{"formula": "ZnCdO2", "sg": "P-4m2", "xc": "PET-MAD-S 1.6 (machine-learned potential)", "energy relative to the composition-weighted average of ZnO and CdO in their F-43m forms [meV atom⁻¹]": 18.08}
{"formula": "cubic ordered Zn0.25Cd0.75O", "sg": "P-43m", "xc": "AM05", "remark": "doubtful: it includes the strain energy of another functional's geometry", "energy relative to the composition-weighted average of ZnO and CdO in their F-43m forms [meV atom⁻¹]": 13.45}